{"formula": "missing O atom near the interface of amorphous HfO2 with amorphous InGaZnO4", "case": "1.5 Å into the amorphous HfO2 from interface 2, total charge 0, reaction: the O vacancy + H2 → 2 H on its cations", "xc": "r²SCAN", "remark": "one path at one site in one model; not checked against measurements", "transition-state energy, E_TS, with the bare neutral site and H2 in the gas phase as the energy zero [eV]": 1.17, "relative energy of the final state (zero: separated neutral site and H2 gas molecule) [eV]": 0.14}
{"formula": "missing O atom near the interface of amorphous Al2O3 with amorphous InGaZnO4", "case": "2.4 Å into the amorphous InGaZnO4 from interface 1, total charge 0, reaction: the O vacancy + H2 → 2 H on its cations", "xc": "HSE06", "remark": "one path at one site in one model; not checked against measurements", "transition-state energy, E_TS, with the bare neutral site and H2 in the gas phase as the energy zero [eV]": 1.15, "relative energy of the final state (zero: separated neutral site and H2 gas molecule) [eV]": -0.35}
{"formula": "regular Ga-O bond near the interface of amorphous Al2O3 on β-Ga2O3(-201)", "case": "1.8 Å into the β-Ga2O3 from interface 1, total charge 0, reaction: Ga-O + H2 → Ga-H + H-O", "xc": "r²SCAN+rVV10", "remark": "one path at one site in one model; an end point may not be fully relaxed; not checked against measurements", "transition-state energy, E_TS, with the bare neutral site and H2 in the gas phase as the energy zero [eV]": 3.22}
{"formula": "missing O atom near the interface of amorphous HfO2 with amorphous In3GaZn2O8", "case": "0.0 Å into the amorphous HfO2 from interface 2, total charge 0, reaction: the O vacancy + H2 → 2 H on its cations", "xc": "HSE06", "remark": "one path at one site in one model; may include a change elsewhere in the stack; not checked against measurements", "transition-state energy, E_TS, with the bare neutral site and H2 in the gas phase as the energy zero [eV]": 0.96, "relative energy of the final state (zero: separated neutral site and H2 gas molecule) [eV]": 0.15}
{"formula": "an O vacancy near the interface of amorphous HfO2 on amorphous SiO2", "case": "2.7 Å into the amorphous HfO2 from interface 1, total charge 0, reaction: the O vacancy + H2 → 2 H on its cations", "xc": "HISS", "remark": "one path at one site in one model; an end point may not be fully relaxed; more than one step, with one saddle converged; not checked against measurements", "transition-state energy, E_TS, with the bare neutral site and H2 in the gas phase as the energy zero [eV]": 1.80}
{"formula": "missing O atom near the interface of amorphous Al2O3 with amorphous In3GaZn2O8", "case": "1.4 Å into the amorphous Al2O3 from interface 2, total charge 0, reaction: the O vacancy + H2 → 2 H on its cations", "xc": "r²SCAN+rVV10", "remark": "one path at one site in one model; not checked against measurements", "transition-state energy, E_TS, with the bare neutral site and H2 in the gas phase as the energy zero [eV]": 1.31, "relative energy of the final state (zero: separated neutral site and H2 gas molecule) [eV]": -0.96}
{"formula": "V_O near the a-Al2O3/bixbyite-In2O3(001) interface", "case": "7.2 Å into the bixbyite In2O3 from interface 2, total charge 0, reaction: the O vacancy + H2 → 2 H on its cations", "xc": "RPBE", "remark": "one path at one site in one model; an end point may not be fully relaxed; not checked against measurements", "transition-state energy, E_TS, with the bare neutral site and H2 in the gas phase as the energy zero [eV]": 2.25, "relative energy of the final state (zero: separated neutral site and H2 gas molecule) [eV]": 1.15}
{"formula": "a regular Si-O bond near the interface of amorphous SiO2 on amorphous InGaZnO4", "case": "0.1 Å into the amorphous InGaZnO4 from interface 2, total charge 0, reaction: Si-O + H2 → Si-H + H-O", "xc": "HISS", "remark": "one path at one site in one model; an end point may not be fully relaxed; more than one step, with one saddle converged; not checked against measurements", "transition-state energy, E_TS, with the bare neutral site and H2 in the gas phase as the energy zero [eV]": 2.10}